DFT-PBE gives B2 RuAl a density of states N(E) averaged over approximately EF ± 0.2 eV of 0.807 states/eV per atom and a mean carrier speed at the Fermi energy of 5.466 10⁵ m/s.
WC+SOC predicts that bct Sn (#139) has a density of states N(E) averaged over approximately EF ± 0.2 eV of 0.538 states/eV per atom and a mean carrier speed at the Fermi energy of 15.07 10⁵ m/s.
LDA (VWN) gives HfZr2TiN4 (#25) (+2% equibiaxial strain in (001)) a density of states N(E) averaged over approximately EF ± 0.2 eV of 0.318 states/eV per atom.
DFT-PBEsol predicts that NbMoAs2 (#25) (+2% equibiaxial strain in (010)) has a density of states N(E) averaged over approximately EF ± 0.2 eV of 0.450 states/eV per atom, a mean carrier speed at the Fermi energy of 3.585 10⁵ m/s, a strain energy of 9.547 meV/atom and a direction-averaged in-plane stress σip (positive for tension) of 4.632 GPa.
LDA (VWN) predicts that YbAu2In (#225) (-1.5% equibiaxial strain in (111)) has a density of states N(E) averaged over approximately EF ± 0.2 eV of 1.149 states/eV per atom and a mean carrier speed at the Fermi energy of 3.346 10⁵ m/s.
PBEsol+SOC gives hcp La a density of states N(E) averaged over approximately EF ± 0.2 eV of 1.793 states/eV per atom and a mean carrier speed at the Fermi energy of 3.336 10⁵ m/s.
DFT-PBE predicts that MnSiSb2 (#156) (+1.5% equibiaxial strain in (0001)) has a density of states N(E) averaged over approximately EF ± 0.2 eV of 0.481 states/eV per atom, a mean carrier speed at the Fermi energy of 4.206 10⁵ m/s, a spin polarisation in the vicinity of the Fermi level of -35.54 % and a highest spin moment of any atom of 3.358 μB.
r2SCAN+rVV10 predicts that Co5Ni (P2/m) (+1.5% biaxial strain in the (001) plane) has a density of states N(E) averaged over approximately EF ± 0.2 eV of 0.909 states/eV per atom, a spin polarisation in the vicinity of the Fermi level of -70.93 % and a highest spin moment of any atom of 1.939 μB.
DFT-PBEsol predicts that HfTiSi2 (#26) (uniaxial [100] strain of -1.2%) has a density of states N(E) averaged over approximately EF ± 0.2 eV of 0.288 states/eV per atom, a strain energy of 1.596 meV/atom and a uniaxial stress (tension positive) of -2.430 GPa.
DFT (LDA) gives WMo5 (#123) (uniaxial [001] strain of -0.8%) a density of states N(E) averaged over approximately EF ± 0.2 eV of 0.564 states/eV per atom, a strain energy of 1.302 meV/atom and a uniaxial stress (tension positive) of -3.458 GPa.
WC gives orthorhombic PtSi (Pnma) (-1% uniaxial strain along [010]) a density of states N(E) averaged over approximately EF ± 0.2 eV of 0.239 states/eV per atom.
DFT-PBEsol predicts that ilmenite TiFeO3 (#148) (+2% [0001] uniaxial strain, lateral dimensions fixed) has a density of states N(E) averaged over approximately EF ± 0.2 eV of 0.414 states/eV per atom, a spin polarisation in the vicinity of the Fermi level of -100 %, a highest spin moment of any atom of 3.369 μB, a strain energy of 3.439 meV/atom and a uniaxial stress (tension positive) of 5.369 GPa. When unstrained TiFeO3 (ilmenite, R-3) is measured, the ordered moment is 4 μB (for Fe).
DFT-r2SCAN gives AgCu (#156) (-1.5% equibiaxial strain in (11-20)) a density of states N(E) averaged over approximately EF ± 0.2 eV of 0.271 states/eV per atom, a mean carrier speed at the Fermi energy of 11.80 10⁵ m/s and a direction-averaged in-plane stress σip (positive for tension) of -2.465 GPa.
PW91 predicts that ZrSi (#225) (fixed ZrAs cell) has a density of states N(E) averaged over approximately EF ± 0.2 eV of 0.260 states/eV per atom, a mean carrier speed at the Fermi energy of 4.273 10⁵ m/s, a VRH shear modulus G of 43.96 GPa, an E_Hill of 114.7 GPa, an elastic tensor component C11 of 227.2 GPa and an elastic tensor component C12 of 32.69 GPa.
DFT-PBE gives CsCl-type MgPd (#221) a density of states N(E) averaged over approximately EF ± 0.2 eV of 0.458 states/eV per atom.
optB86b-vdW gives Sc3IrC4 (#71) a density of states N(E) averaged over approximately EF ± 0.2 eV of 0.325 states/eV per atom.